Calculated properties

Compound; System; Functional; Remark; Base-10 logarithm of the per-site net rate in s⁻¹ at 150 °C, assuming no competing reactions; Base-10 logarithm of the per-site net rate in s⁻¹ at 250 °C, assuming no competing reactions; Base-10 logarithm of the per-site net rate in s⁻¹ at 350 °C, assuming no competing reactions
amorphous SiO2 with 4.1×10¹⁴ OH/cm²; "reaction O-H* + Hf(NMe2)4 → O-Hf(NMe2)3* + HNMe2 (Hf(NMe2)4 = tetrakis(dimethylamido)hafnium) at a full inhibitor layer of 2,2,6,6-tetramethyl-3,5-heptanedione (enol) (bound by Hthd + OH* → C11H19O2* + H2O; 1.4 per nm²), surface cell area 1.45 nm², p = 10 Pa"; transition-state theory on HSE06-D3(BJ)//r²SCAN+rVV10; "not checked against measurements; from a constrained structure, not a true saddle; one patch of a glass that a learned potential made; the reference layer relaxed to a lower form; the slab has a lower form; with estimated vibrations"; -10.7; -9.7; -9.0